Simulation summary

At the r2SCAN shifted to the HSE06 gap level, rhombohedral ZnPdO3 in R-3, rhombohedral shows a zero-frequency electronic refractive index of 2.76, an optical permittivity ε_opt of 7.60, an optical constant n at 589 nm of 3.02, a zero-frequency electronic birefringence Δn(0) of 0.073, a Δn(589 nm) of 0.070 and a reciprocal dispersive power of 7.4. According to r2SCAN, monoclinic TaNb2C3 in C2/m, monoclinic has a compression modulus of 321 GPa. At the HSE06 level, RbInI2 in R-3m shows a calculated lowest direct bandgap of 3.22 eV, a calculated energy gap including spin-orbit interaction of 3.11 eV and a calculated min. direct gap (incl. SOC) of 3.11 eV. At the r2SCAN level, tetragonal Ca2Mg2In2N in I4_1/amd, tetragonal shows a Ca-3d N(EF) per eV per Ca atom of 0.17, an In-5s N(EF) per eV per In atom of 0.029, an In-5p N(EF) per eV per In atom of 0.42 and a N-2p N(EF) per eV per N atom of 0.060.